{"compound": "N_O in a-InGaZnO4", "system": "O site with d(O–Ga) = 1.84 Å, d(O–Zn) = 1.96 Å, d(O–In) = 2.19 Å in the defect-free cell", "method": "r2SCAN", "remark": "a learned potential made the glass; not checked against measurements, and a related check on crystals missed; one site in one model; includes a lasting rearrangement of the glass", "V_O filling energy per ½N2 (charge 0 vacant, -1 occupied, εF at the CBM, negative if energy is released) [eV]": 0.23, "V_O filling energy per ½N2 (charge +2 vacant, -1 occupied, εF at the CBM, negative if energy is released) [eV]": 1.21}
{"compound": "gaseous IrCl(OH)", "system": "name: chloro(hydroxo)iridium", "method": "PBE0-D3(BJ)//ωB97X-D3(BJ)", "remark": "the doublet is spin-contaminated, so the true gap may differ much", "electronic energy of the S = 1/2 state relative to the S = 3/2 state [eV]": 0.28}
{"compound": "the aqueous conversion of [MoO3(C2H3O2)(C2H4O2)]⁻ (octahedral, singlet, ligand bound by 3 carboxyl O, protonated at carboxyl O) to [MoO2(C2H3O2)2(OH)]⁻ (octahedral, singlet, ligand bound by 3 carboxyl O)", "system": "balanced by liquid water; ligand, in any protonation state: acetate", "method": "ωB97M-V/SMD//B3LYP-D4 with 12 explicit outer waters and a learned potential's vibrations", "remark": "not checked against measurements; unsure by about 10 kJ/mol", "standard Gibbs energy change (ΔG°, 25 °C) [kJ mol⁻¹]": 28.0}
{"compound": "clean Cu(111)", "system": "reaction Ru(EtCp)2 → C14H17Ru* + H* (by C-H scission; Ru(EtCp)2 = bis(ethylcyclopentadienyl)ruthenium) at a full inhibitor layer of butylphosphonic acid (bound by BuPO3H2 → PC4H10O3* + ½ H2; 5.4 per nm²), 1.48 nm² supercell, gas pressure 10 Pa", "method": "transition-state theory on r2SCAN+rVV10", "remark": "not checked against measurements; a surface atom is drawn up, over an unknown barrier; from a constrained structure, not a true saddle; with estimated vibrations", "kB T² d ln k/dT for the reaction from the adsorbed state at 250 °C [eV]": 3.72, "log10(A / s⁻¹) for the reaction from the adsorbed state at 250 °C": 13.9, "log10[k(250 °C)/s⁻¹] for the adsorbed precursor state reacting": -21.9, "log10 of the probability of reaction per gas-surface collision at 250 °C": -35.5}
{"compound": "polar orthorhombic (Pca21) HfO2 with Zr on 25% of the cation sites, with the dopants filling adjacent cation planes in turn, normal to the polar phase's a axis", "system": "stress-free, Hf24Zr8O64 cell", "method": "PBEsol", "unit-cell edge length a [Å]": 5.235, "b-axis lattice parameter [Å]": 5.026, "unit-cell edge c [Å]": 5.048}
{"compound": "gaseous F2", "system": "name: fluorine", "method": "PBE0-D3(BJ)//ωB97X-D3(BJ)", "remark": "not checked against measurements", "adiabatic electron affinity (AEA) with a strongly stretched anion geometry [eV]": 3.38, "VDE (pronounced bond lengthening in the anion) [eV]": 4.71}
{"compound": "beta-trisilicon tetranitride", "system": "O substitutional on N paired with a Mg substitutional on Si, charge 0, spin 1/2, on the N site with 3 Si at a mean 1.74 Å, about C1 symmetry, nucleus: Mg with 3 N at 1.91 to 2.00 Å and 1 O at 1.96 Å, part of the defect, 2.0 Å from the atom with the most spin", "method": "HSE06", "N↑ − N↓ in the atom's Voronoi cell [electrons]": -0.001, "atomic s spin population ρs (PAW sphere) [electrons]": -0.001, "spin-up minus spin-down p occupation in the atom's PAW sphere [electrons]": -0.001}
{"compound": "H-transfer step from adsorbed CH3C(CH2)N to the Mo(321) surface, CH3C(CH2)N* → CH3C(CH)N* + H*", "method": "harmonic transition-state theory on rev-vdW-DF2", "remark": "this method missed its lab check on barriers", "base-10 logarithm of the forward reaction rate constant in s⁻¹ at 200 °C": 9.5, "base-10 logarithm of the forward reaction rate constant in s⁻¹ at 300 °C": 10.2, "base-10 logarithm of the forward reaction rate constant in s⁻¹ at 400 °C": 10.8, "lg(k_rev/s⁻¹) at 300 °C, site-normalised, unit coverages": 4.1}
{"compound": "the reaction CH3N(C)CH2CNCH* + O* → CH3N(C)CH2CNC* + OH* on Ni(111)", "method": "harmonic transition-state theory on rev-vdW-DF2", "remark": "this method missed its lab check on barriers", "log10 k_fwd (s⁻¹ per site, unit coverages) at 200 °C": 1.1, "log10 k_fwd (s⁻¹ per site, unit coverages) at 300 °C": 3.2, "log10 k_fwd (s⁻¹ per site, unit coverages) at 400 °C": 4.8, "lg(k_rev/s⁻¹) at 300 °C, site-normalised, unit coverages": 3.2}
{"compound": "clean copper (111) versus OH-terminated amorphous HfO2 (6.7 OH/nm²)", "system": "initial uptake of HfCl4 after the inhibitor pyridine (100 Pa; a full layer wherever it stays), partial pressure of the precursor: 10 Pa", "method": "transition-state theory on rev-vdW-DF2//r2SCAN+rVV10 (no better than guessing on published processes)", "remark": "this method missed its lab check on sticking probabilities; first steps on ideal surfaces, not a film's selectivity; one patch of a glass that a learned potential made; the limits are for a further step that takes 1 s or no time; this approach missed its lab check on selectivity; uptake on Cu(111) is rough; uptake on HfO2 may be too high", "log10 uptake-rate ratio, Cu(111) over HfO2, at 150 °C (lower bound)": -8.8, "log10 uptake-rate ratio, Cu(111) over HfO2, at 250 °C (lower bound)": -10.2, "log10 uptake-rate ratio, Cu(111) over HfO2, at 350 °C (lower bound)": -11.1, "upper limit of log10 of the uptake rate on Cu(111) over that on HfO2 at 150 °C": 0.0, "upper limit of log10 of the uptake rate on Cu(111) over that on HfO2 at 250 °C": 0.0, "upper limit of log10 of the uptake rate on Cu(111) over that on HfO2 at 350 °C": -0.1}
{"compound": "gaseous IrCl2(OH)⁺", "system": "doublet, cation of: dichloro(hydroxo)iridium", "method": "r2SCAN-D4//ωB97X-D3(BJ)", "relative electronic energy of the quartet state (doublet = 0) [eV]": 0.38}
{"compound": "gaseous HfO", "system": "name: hafnium monoxide", "method": "B2GP-PLYP-D3(BJ)//ωB97X-D3(BJ)", "remark": "not checked against measurements; includes a large, rough spin-orbit shift", "E(neutral) − E(anion) with both at the neutral equilibrium geometry [eV]": 0.37, "EA (adiabatic) [eV]": 0.46, "vertical detachment energy of the anion [eV]": 0.52}
{"compound": "monoclinic hafnium dioxide", "space_group": "P21/c, No. 14", "system": "S substitutional on O, O site type: 3 × Hf at mean 2.08 Å, spin polarization 0 μB at q = 0 and 1 μB at q = -1", "method": "HSE06", "remark": "such energies were too low in their lab check", "vertical photoionization energy for electron emission from charge state -1 [eV]": 1.00}
{"compound": "clean (110)-oriented RuAl surface", "system": "Xe atom (bonded to Ru of the surface) of reacted XeF2 (split into Xe (on Ru), F (on Al) and F (on Al and Ru)), surface concentration Γ = 1.00 nm⁻²", "method": "r2SCAN+rVV10", "remark": "other products may be lower", "adsorbate–surface Xe–Ru bond length [Å]": 2.93, "z − z(top heavy atom of the adsorbate-free surface) [Å]": 3.0}
{"compound": "hydroxylated β-Ga2O3(010) (5.8 terminal OH/nm², 5.8 bridging OH/nm²)", "system": "surface O atom (bonded to H and Ga, and to Ga of the adsorbate; 0.3 Å below the adsorbate-free surface's top heavy atom) beside the adsorbed product of the step O-H* + GaMe3 → O-GaMe2* + CH4, surface concentration Γ = 0.73 nm⁻²", "method": "r2SCAN on r2SCAN+rVV10 geometries", "remark": "the product may have lower forms", "Bader effective charge of oxygen in the ground state [e]": -1.31, "Bader atomic charge q(O) in the core-hole final state, hole charge counted [e]": -0.82}
{"compound": "methylated amorphous SiO2 (a model of SiOCH), with 2.8 Si-CH3 and 1.4 OH per nm²", "system": "reaction O-H* + PH2(tBu) → O-PH(tBu)* + H2 (PH2(tBu) = (tert-butyl)phosphine), 1.45 nm² cell", "method": "optB88-vdW//r2SCAN+rVV10", "remark": "not checked against measurements; one patch of a glass that a learned potential made; the slab may have a lower form", "reaction energy before product desorption, relative to the separated reactants [eV]": -0.52, "ΔEr for non-interacting reactants going to non-interacting products [eV]": -0.43, "reaction energy for desorption of the gaseous product [eV]": 0.09}
{"compound": "HfSiO4 on Si(001)", "system": "Si atom (bonded to 2 O at 1.62 to 1.68 Å and 2 Si at 2.37 to 2.40 Å; 0.4 Å into the Si from the interface) in a stack", "method": "PBEsol ΔSCF on HSE06 geometries", "remark": "atoms' shifts narrowly missed their lab check; one small model of the interface; the frozen core made Si's shifts 12% too large in test molecules", "Si 2p core-level shift with respect to the mean binding energy in the silicon interior [eV]": 1.46, "initial-state (IS) term of the Si 2p core-level shift (CLS) with the mean line inside the Si taken as zero [eV]": 0.86, "total minus initial-state Si 2p core-level shift (both relative to the mean line inside the Si) [eV]": 0.60}
{"compound": "Fd-3m Si_(1−x)Sn_x with x = 0.781% (3.9×10²⁰ substitutional Sn atoms per cm³)", "system": "without spin-orbit coupling, periodic arrangement of neutral dopant atoms, undoped bulk r2SCAN cell dimensions", "method": "HSE06 on r2SCAN geometries", "remark": "not checked against measurements", "energy shift of the top of the valence band on doping, with the cores of the host atoms lined up [eV]": 0.022, "fraction of spectral weight preserved at the valence band edge [%]": 98, "Sn-projected weight of the valence-band edge [%]": 2.7, "energy shift of the bottom of the conduction band on doping, with the cores of the host atoms lined up [eV]": 0.000, "unfolded spectral weight of the conduction band minimum [%]": 99, "tin character of the conduction band edge [%]": 1.1}
{"compound": "hydroxylated bixbyite Y2O3(111), with 3.1 bridging OH per nm²", "method": "r2SCAN ΔSCF on r2SCAN+rVV10 geometries", "remark": "its lab check passed, but had no case like this", "EB(O 1s) (interior site ~4 Å deep, E_vac = 0, calibrated to one experimental line) [eV]": 532.89}
{"compound": "Si0.5Ge0.5(100)-2×1 passivated with one chlorine atom per dimer atom", "system": "recoil ejection of Cl from the surface, kick 50° from the outward normal at a random open azimuth to the Cl atom, which has 1 Cl-Ge bond to the surface and is outermost, 1.22 nm² cell at 0 K", "method": "PBEsol on r2SCAN geometries", "remark": "not checked against measurements", "ΔE for removal of neutral Cl to infinity (all atoms frozen) [eV]": 3.80}
{"compound": "the gas-phase ligand exchange Cu(dmap)2 + BH3 → CuH(dmap) + BH2OCH(CH2N(CH3)2)(CH3)", "system": "dmap: 1-dimethylamino-2-propoxide", "method": "ωB97M-V//ωB97X-D3(BJ)", "Eckart transmission coefficient for the highest-energy transition state at 100 °C": 1, "Eckart transmission coefficient for the highest-energy transition state at 200 °C": 1, "Eckart transmission coefficient for the highest-energy transition state at 300 °C": 1, "Eckart transmission coefficient for the highest-energy transition state at 400 °C": 1}
{"compound": "CHFCHCH2⁻ + H fragmentation pathway of electron attachment to an isolated CH2FCH=CH2 molecule", "system": "parent molecule: 3-fluoropropene", "method": "r2SCAN-D4//ωB97X-D3(BJ)", "remark": "not checked against measurements", "thermochemical threshold Eth(0 K) [eV]": 2.88}
{"compound": "Al2Y", "space_group": "Fd-3m, No. 227", "system": "at stoichiometry", "method": "RPBE + transition-state theory with r2SCAN vibrations", "remark": "the same calculation in r2SCAN missed its lab check on diffusion in compounds; a lower path may exist", "-d ln D/d(1/kBT) at 300 °C, D being the net-transport (not tracer) diffusivity of Al [eV]": 2.32, "log10 of the mass-transport (non-tracer) diffusion coefficient of Al in cm²/s at 100 °C": -32.2, "log10 of the mass-transport (non-tracer) diffusion coefficient of Al in cm²/s at 300 °C": -21.2, "log10 of the mass-transport (non-tracer) diffusion coefficient of Al in cm²/s at 400 °C": -18.2}
{"compound": "NiAl (nickel monoaluminide)", "space_group": "Pm-3m, No. 221", "system": "under (112)[-1-11] shear, all other stress components relaxed", "method": "r2SCAN", "remark": "not checked against measurements", "engineering shear strain γ at the ideal shear strength [%]": 38.5}